When monoclinic CuGeS₃ in P2₁/m is calculated with DFT (r2SCAN), the mean density of states in a window of roughly ±0.2 eV centred on EF is 0.276 states/eV per atom. When C6H8B2Te4 in P-1 is calculated with r2SCAN+D3(BJ), the reciprocal of the direction-averaged inverse hole effective mass is 1.422 m_0.